Formula, Symmetry, Theory, Result
TiTaInC, P-3m1, r²SCAN, Ti 3d projected DOS at the Fermi level (states/eV per Ti atom) 0.38; Ta 5d projected DOS at the Fermi level (states/eV per Ta atom) 0.67; In 5s projected DOS at the Fermi level (states/eV per In atom) 0.009; In 5p projected DOS at the Fermi level (states/eV per In atom) 0.088; C 2p projected DOS at the Fermi level (states/eV per C atom) 0.035
CuAl6Si2, P-62m, r²SCAN, Cu 3d projected DOS at the Fermi level (states/eV per Cu atom) 0.10; Al 3p projected DOS at the Fermi level (states/eV per Al atom) 0.22; Si 3p projected DOS at the Fermi level (states/eV per Si atom) 0.18
NiAuSe2, P63/mmc, r²SCAN, Ni 3d projected DOS at the Fermi level (states/eV per Ni atom) 0.29; Au 5d projected DOS at the Fermi level (states/eV per Au atom) 0.070; Se 4p projected DOS at the Fermi level (states/eV per Se atom) 0.36
CaYSc2Se4, P2/m, r²SCAN, Ca 3d projected DOS at the Fermi level (states/eV per Ca atom) 0.27; Y 4d projected DOS at the Fermi level (states/eV per Y atom) 0.73; Sc 3d projected DOS at the Fermi level (states/eV per Sc atom) 1.37; Se 4p projected DOS at the Fermi level (states/eV per Se atom) 0.061
La5NiAu2, Pbam, r²SCAN, La 5d projected DOS at the Fermi level (states/eV per La atom) 1.34; La 4f projected DOS at the Fermi level (states/eV per La atom) 0.14; Ni 3d projected DOS at the Fermi level (states/eV per Ni atom) 0.28; Au 5d projected DOS at the Fermi level (states/eV per Au atom) 0.079
V2Mn3Ru3, R3m, r²SCAN, V 3d projected DOS at the Fermi level (states/eV per V atom) 0.58; Mn 3d projected DOS at the Fermi level (states/eV per Mn atom) 0.50; Ru 4d projected DOS at the Fermi level (states/eV per Ru atom) 0.48
Pd2Pt8Sb, C2/m, r²SCAN, Pd 4d projected DOS at the Fermi level (states/eV per Pd atom) 1.12; Pt 5d projected DOS at the Fermi level (states/eV per Pt atom) 1.24; Sb 5s projected DOS at the Fermi level (states/eV per Sb atom) 0.10; Sb 5p projected DOS at the Fermi level (states/eV per Sb atom) 0.18
B2 MgAu, Pm-3m, r²SCAN, Au 5d projected DOS at the Fermi level (states/eV per Au atom) 0.046